Calculated properties

According to HSE06, perovskite LaYO3 has a mean atomic volume of 15.2 Å^3/atom.